Within mBEEF, a neutral Ra-on-Zr antisite in Ra2ZrSnO6 [Fm-3m] (40-atom cell) is found to have a net spin moment of the cell of 2 μB and a largest spin moment on one atom of 0.346 μB.
A (0001) slab of SnTe2 (tin ditelluride) [P-3m1, trigonal] (22.8 Å film) was studied in DFT (PBEsol), where its density of states within about 0.2 eV of the Fermi level equals 0.573 states/eV per atom.